| Compound | Space group | Case | Theory | Lowest photon energy hν with α ≥ 10 μm⁻¹ [eV] | 589 nm reflectivity [%] | RI at 589 nm | Im(ñ) at 589 nm | RI at 193 nm | Im(ñ) at 193 nm | experiment |
|---|---|---|---|---|---|---|---|---|---|---|
| ordered Sr₀.₂₅Ca₀.₇₅Po | Pm3̄m | - | LDA | 2.315 | 32.06 | 3.581 | 0.312 | 1.051 | 2.028 | - |
| CaZrNb₂O₈ | I4̄m2 | [110]–[001] shear strain: +1.5% | HSE06 | 5.868 | 11.01 | 1.993 | 0.000 | 2.766 | 0.484 | - |
| K₂MgCl₂I₂ | I4/mmm | - | PBEsol | 4.943 | 10.47 | 1.956 | 0.000 | 2.442 | 1.391 | - |
| ZnTa2O6 | P42/mnm | +1% biaxial strain in the (100) plane | B3PW91 | 5.203 | 13.84 | 2.185 | 0.000 | 2.875 | 1.403 | - |
| tetragonal perovskite barium titanate | - | - | SCAN | 3.224 | 18.80 | 2.531 | 0.000 | 1.889 | 0.757 | refractive index = 2.4 (average) |
| YScO₃ (yttrium scandate) | Pnma | uniaxial [001] strain of -3%, laterally clamped | HSE06 | 6.727 | 11.28 | 2.011 | 0.000 | 2.620 | 0.004 | - |
| LiZrPtGa | F4̄3m | - | TASK | 2.421 | 42.95 | 4.803 | 0.001 | 2.372 | 3.134 | - |
| SrSbO3 | C2/m | - | HSE06 | 2.784 | 18.27 | 2.493 | 0.000 | 1.953 | 0.617 | - |
| MgGa₂Te₄ | Aem2 | - | r2SCAN | 2.249 | 31.13 | 3.481 | 0.373 | 1.572 | 2.241 | - |
| GaAlPAs | Pmm2 | - | r2SCAN | 2.886 | 30.03 | 3.423 | 0.076 | 1.530 | 2.870 | - |
| CdPb3SSe3 | Immm | Imm2 order with 42% unlike pairs | HSE06 | 1.948 | 44.81 | 4.901 | 0.837 | 0.900 | 1.490 | - |
| wurtzite-stannite copper zinc silicon selenide | - | - | SOGGA11-X | 4.567 | 17.50 | 2.438 | 0.000 | 3.051 | 1.526 | - |
| HgGeS | P3m1 | - | rev-vdW-DF2 | 1.568 | 40.91 | 3.685 | 1.731 | 1.244 | 2.114 | - |
| CaFeSb₂O₆ | R3 | cell parameters taken from CaFeBi₂O₆ | CAM-B3LYP | 5.693 | 10.43 | 1.954 | 0.000 | 2.342 | 0.333 | - |
| CsCl-type strontium telluride | Pm3̄m | at 1 gigapascals | PBEsol | 1.708 | 30.43 | 3.287 | 0.722 | 1.462 | 2.374 | SrTe (Fm-3m) at ambient pressure: refractive index = 2.408 (at 589 nm) |
| HgMg4S5 | I-4 | - | HSE06 | 4.054 | 13.85 | 2.186 | 0.000 | 3.050 | 0.672 | - |
| Cd5ZnSTe5 | Pmm2 | - | M05 | 3.542 | 19.81 | 2.604 | 0.000 | 2.436 | 2.540 | - |
| Sn2Cd2S3Se | Pmm2 | - | r2SCAN | 1.825 | 33.67 | 3.363 | 1.116 | 1.454 | 1.999 | - |
| Cu₂ZnSiTe₄ | Aem2 | - | r2SCAN | 1.534 | 32.33 | 3.411 | 0.840 | 1.713 | 2.175 | - |
| Rb₂In₂As₂O | C2/m | - | PBEsol | 1.938 | 34.70 | 3.664 | 0.833 | 1.105 | 1.787 | - |
| TiSeS₄ | P2/m | under biaxial strain of -3.6% in the (100) plane, other dimensions fixed | r²SCAN0 | 2.327 | 42.12 | 4.697 | 0.063 | 2.034 | 3.042 | - |
| IrAsTe | Pca2₁ | uniaxial [010] strain of -2.25%, laterally clamped | r2SCAN | 1.992 | 47.23 | 5.298 | 0.703 | 1.690 | 2.708 | - |
| InAl₅P₂As₄ | P3m1 | -1.5% isotropic strain within the (0001) plane | r2SCAN | 3.074 | 27.85 | 3.233 | 0.075 | 1.546 | 2.838 | - |
| Zr₂N₂Te | Immm | under biaxial strain of +3% in the (001) plane, other dimensions fixed | HSE06 | 3.007 | 26.18 | 3.094 | 0.056 | 1.873 | 1.536 | - |